SevenNet-l3i5 (machine-learned potential) gives a (001)-oriented surface of titanium nickel germanide TiNiGe (Pnma) (14.1 Å film) a surface energy per unit area of 1.84 J/m^2. EAM (force field) gives a (100)-oriented surface of Ti-Au compound TiAu3 (I4/mmm) (4.3 Å film) a surface energy per unit area of 1.09 J/m^2. DFT-LDA predicts that a (0001)-oriented surface of titanium selenide Ti3Se4 (P63/m) (5.3 Å film) (remark: doubtful: it includes the strain energy of another functional's geometry) has a surface energy per unit area of 1.04 J/m^2. WC predicts that the Ag (111) surface (7.2 Å film) (remark: doubtful: it includes the strain energy of another functional's geometry) has a surface energy per unit area of 1.03 J/m^2. Experiment gives Ag (Fm-3m) a mean surface energy of 1.14 J/m². GGA-PBEsol predicts that a (100)-oriented surface of Pt-Pd compound Pt3Pd2 (C2/m) (12.0 Å film) has a surface energy per unit area of 1.88 J/m^2. GGA-PBEsol predicts that the marcasite-type OsSb2 (100) surface (8.9 Å film) has a surface energy per unit area of 2.06 J/m^2. r2SCAN meta-GGA gives the TiP-type HfAs (11-20) surface (P63/mmc) (7.5 Å film) (remark: doubtful: it includes the strain energy of another functional's geometry) a surface energy per unit area of 1.52 J/m^2. GGA-PBEsol gives the Ga2Al3AsSb4 (11-20) surface (R3m) (4.3 Å film) a surface energy per unit area of 0.51 J/m^2. r²SCAN+rVV10 predicts that the α-MoB2 (11-20) surface (4.5 Å film) (remark: doubtful: it includes the strain energy of another functional's geometry) has a surface energy per unit area of 2.62 J/m^2. GGA-PBE predicts that the GeSiO4 (001) surface (P21/c) (9.4 Å film) has a surface energy per unit area of 1.39 J/m^2. PET-MAD-S 1.6 (machine-learned potential) gives the (11-20) surface of Al4P2AsSb (R3m) (6.1 Å film) a surface energy per unit area of 0.81 J/m^2. GGA-PBEsol gives the WC-type NbN (11-20) surface (P-6m2) (5.9 Å film) a surface energy per unit area of 3.17 J/m^2. GGA-PBE gives the C40 TaGe2 (0001) surface (6.8 Å film) a surface energy per unit area of 1.78 J/m^2. GGA-PBEsol predicts that the (100) surface of RuC2 (Pmmn) (5.1 Å film) (remark: doubtful: the cells may differ in a second way, such as a distortion that only some of them made, so their differences needn't come from the stated change) has a surface energy per unit area of 3.34 J/m^2. GGA-PBE predicts that the hexagonal close-packed Al (11-20) surface (9.9 Å film) has a surface energy per unit area of 0.98 J/m^2. When Al (Fm-3m) is measured, the mean surface energy is 1.08 J/m² (solid at melting point). rev-vdW-DF2 gives the rock-salt BaO (001) surface (16.8 Å film) (remark: doubtful: it includes the strain energy of another functional's geometry) a surface energy per unit area of 0.47 J/m^2.